DFT results

PBEsol on HSE06 geometries predicts that a defect pair of zirconium-site aluminum and zirconium-site tantalum in m-ZrO2 (charge -1, spin 1/2, about C1 symmetry, nucleus: Zr with 7 O at 2.06 to 2.34 Å, 3.24 Å from the atom with the most spin) (remark: hardly checked against measurements for such a metal; the isotropic part lacks core polarization) has a ⁹¹Zr anisotropic hyperfine coupling constant b (A∥ = a + 2b) of 3.44 MHz.